AM05 predicts that Ti3Co3Ge2Si (space group P-62m) has a magnetic moment per atom of 0.00 μB/atom.

PET-OMat-S (machine-learned potential) predicts that orthorhombic Fe$_4$Pt$_2$Au$_3$ (space group No. 44) (remark: without LO-TO splitting) has a highest phonon wavenumber at q = 0 (without LO–TO splitting) of 205 cm^-1.